Simulation summary

PW91 predicts that Zr2HfCN2 (P3m1, trigonal) has a density of electronic states g(E) within roughly 0.2 eV on either side of the Fermi level of 0.292 states/eV per atom. r2SCAN predicts that Cd6Se5Te (Cm, monoclinic) has an E_form of -0.71 eV/atom.